{"compound": "Nb2CN", "space_group": "R-3m", "system": "(10-10) surface, 4.5 Å film", "method": "DFT-PBEsol", "density of states within about 0.2 eV of the Fermi level [states/eV per atom]": 0.645}
{"compound": "monoclinic indium(II) selenide", "space_group": "C2/m", "system": "2D sheet, number of layers: 2", "method": "r²SCAN+D3(BJ)", "hole mass (harmonic mean over directions) [m_e]": 2.597}
{"compound": "Al6As3PSb2", "space_group": "C2", "method": "DFT-PBEsol", "hole mass (harmonic mean over directions) [m_e]": 0.223, "shear modulus (Hill average) [GPa]": 35.57, "Young's modulus (Hill average) [GPa]": 90.64, "highest zone-centre vibration of the computed cell [cm⁻¹]": 392.9, "energy of mixing from Al3As2Sb and Al3P2Sb in the I-4m2 structure [meV/atom]": 1.300, "Poisson's ratio (Hill average)": 0.274}
{"compound": "w-BN", "space_group": "P63mc", "system": "neutral N vacancy, under +1.5% of biaxial strain in the (0001) plane, 36-atom cell", "method": "DFT-PBEsol", "net spin moment of the cell [μB]": 0.999, "largest spin moment on one atom [μB]": 0.118}
{"compound": "BrN₂ScV₂(11-20) surface", "space_group": "P-6m2", "system": "t_film = 4.7 Å", "method": "DFT-PBE", "work function [eV]": 3.3}
{"compound": "NiPt", "space_group": "R-3m", "system": "(10-10) surface, 3.8 Å film", "method": "DFT-PBEsol", "work function [eV]": 5.3}
{"compound": "zinc(II) sulfide (ZnS)", "space_group": "Cm", "system": "antimony on the sulfur site (site 1 of 5), 1-in-15 replacement", "method": "DFT (LDA)", "remark": "doubtful: the moment doesn't fit the electron count, so bands are partly filled on this k-mesh", "net spin moment of the cell [μB]": 0.656, "largest spin moment on one atom [μB]": 0.286}
{"compound": "IrSbTe(100) surface", "space_group": "Pca2₁", "system": "t_film = 9.6 Å", "method": "DFT-PBEsol", "ionization potential [eV]": 4.8}
{"compound": "zirconium tantalum niobium nitride ZrTa₂Nb₃N₆", "space_group": "Cm", "system": "neutral nitrogen monovacancy (next to 5 Nb and 1 Zr), supercell of 36 atoms", "method": "AM05", "density of states within about 0.4 eV of the Fermi level [states/eV per atom]": 0.303}
{"compound": "Bi₄GeTe₇", "space_group": "P-3m1", "system": "neutral tellurium monovacancy (site 1 of 4), 36-atom supercell, referenced to the pure elements", "method": "DFT (LDA)", "remark": "doubtful: it includes the strain energy of another functional's geometry", "defect formation energy [eV]": 1.7}
{"compound": "intermetallic NbMo", "space_group": "Cmmm", "method": "DFT (LDA)", "density of states within about 0.2 eV of the Fermi level [states/eV per atom]": 0.675}
{"compound": "scandium aluminum nitride Sc₃AlN₄", "space_group": "P4/mmm", "system": "neutral scandium monovacancy (site 2 of 2), 32-atom supercell, referenced to the pure elements", "method": "WC", "remark": "doubtful: it includes the strain energy of another functional's geometry", "defect formation energy [eV]": 9.3}
{"compound": "iron aluminum boride FeAl₂B₆", "space_group": "C2/m", "system": "neutral boron monovacancy (site 1 of 3), supercell of 27 atoms", "method": "DFT-PBEsol", "mean outward shift of the defect site's first shell of neighbours [Å]": 0.051, "largest shift of a host atom [Å]": 0.171}
{"compound": "CN₂Ti₃", "space_group": "I4/mmm", "method": "DFT (LDA)", "density of states within about 0.4 eV of the Fermi level [states/eV per atom]": 0.331}
{"compound": "scandium zinc aluminum oxide ScZnAlO₄", "space_group": "R3m", "system": "neutral zinc monovacancy, supercell of 28 atoms", "method": "DFT (r2SCAN)", "net spin moment of the cell [μB]": 2, "largest spin moment on one atom [μB]": 0.447}
{"compound": "SSb₄SeTe₄", "space_group": "Cm", "system": "2D sheet, layer count 1", "method": "PBE0@PBE", "computed smallest direct gap [eV]": 1.792}